First-principles data

[GFN1-xTB (tight binding)] Rh8Cu (I4/mmm): Voigt–Reuss–Hill shear modulus = 54.34 GPa, Young's modulus E in the Hill approximation = 147.9 GPa, single-crystal elastic constant C11 = 256.6 GPa, single-crystal elastic constant C12 = 134.5 GPa, single-crystal elastic constant C13 = 140.0 GPa, single-crystal elastic constant C33 = 248.3 GPa
[DFT-PBEsol] tetragonal Sr₃V₂Se₇ (I4/mmm, #139), at 3 GPa: dilatation ΔV/V = -4.682 %
[DFT-r2SCAN] monoclinic RbGdSeS (P2/m, #10), on the lattice of CsGdSeS: Voigt–Reuss–Hill shear modulus = 20.67 GPa, Young's modulus E in the Hill approximation = 50.33 GPa, highest spin magnetic moment among all atomic sites = 7.013 μB, ν_VRH = 0.217, aggregate compressional wave velocity VP = 3.513 km s⁻¹, transverse acoustic velocity vT in polycrystalline form = 2.111 km s⁻¹
[DFT-r2SCAN] hexagonal Ti₃Co₂Au₃ (P6̄2m, #189), +2.25% shear strain between [11-20] and [0001]: average DOS within approximately ±0.2 eV of the Fermi level = 0.692 states/eV per atom, strain energy Es = 1.425 meV/atom, τ = 1.365 GPa
[DFT-r2SCAN] AuRhO2 (P63/mmc): theoretical energy gap = 0.70 eV
[DFT-PBEsol] Cd2Be5S7 (R3m): theoretical energy gap = 1.52 eV
[DFT-HSE06] Co5Ga4Al (P4/mmm), +1.5% uniaxial strain along [110], other dimensions held (remark: doubtful: the average over energy may be far from the value at the Fermi level itself, and can even change the other way): average DOS within approximately ±0.2 eV of the Fermi level = 0.275 states/eV per atom
[DFT-PBEsol] rhombohedral B₅P₂Bi₂Sb (R3m, #160), -3.6% biaxial strain in the (11-20) plane, other dimensions held: theoretical energy gap = 0.00 eV